First-principles data

PET-OMat-S (machine-learned potential) run on TaNiCu [#187] finished: shear modulus (Hill average) = 75.10 GPa, Young's modulus (Hill average) = 198.9 GPa, elastic constant C11 = 326.7 GPa, elastic constant C12 = 156.1 GPa, elastic constant C13 = 85.82 GPa, elastic constant C33 = 391.9 GPa
PET-OMat-S (machine-learned potential) run on FeCo4Pd5 [Pmmm] finished: shear modulus (Hill average) = 75.65 GPa, Young's modulus (Hill average) = 194.5 GPa, highest zone-centre vibration of the computed cell = 221.5 cm⁻¹, Poisson's ratio (Hill average) = 0.286, longitudinal speed of sound in a polycrystal = 4.972 km/s, transverse speed of sound in a polycrystal = 2.723 km/s
SevenNet-0 (machine-learned potential) run on MgCdZnO3 [C2/m] finished: shear modulus (Hill average) = 49.71 GPa, Young's modulus (Hill average) = 132.9 GPa, Poisson's ratio (Hill average) = 0.337
EAM (force field) run on μ-Ta₆Ni₇ finished: shear modulus (Hill average) = 51.98 GPa, Young's modulus (Hill average) = 140.9 GPa, elastic constant C11 = 249.7 GPa, elastic constant C12 = 132.0 GPa, elastic constant C13 = 104.5 GPa, elastic constant C33 = 284.0 GPa